DFT results

hydroxylated (0001) slab of wurtzite ZnO (bridging OH: 5.6 nm⁻²), Cl atom (bonded to Zn of the surface; accepting an H bond from O) of reacted SiCl4 (split into Cl3Si (on O) and Cl (on Zn)), adsorbed at a surface density of 0.92 × 10¹⁴ per cm²
functional: r2SCAN+rVV10
remark: the slab has an unscreened polarization field; other products may be lower
bond length between adsorbate Cl and surface Zn: 2.27 angstrom
r(H···A) as hydrogen-bond acceptor from O–H: 2.32 angstrom
height h above the top non-H atom of the adsorbate-free slab: 0.9 angstrom

(0001)-oriented α-Al2O3 with its surface hydroxylated to 15.3 bridging OH per nm², Cl atom (bonded to Zn; accepting an H bond from O; one of 2 alike) of intact adsorbed ZnCl2, adsorbed at a surface density of 0.73 × 10¹⁴ per cm²
functional: r2SCAN+rVV10
d(Cl–Zn): 2.19 angstrom
r(H···A) as hydrogen-bond acceptor from O–H: 2.16 angstrom
height h above the top non-H atom of the adsorbate-free slab: 2.8 angstrom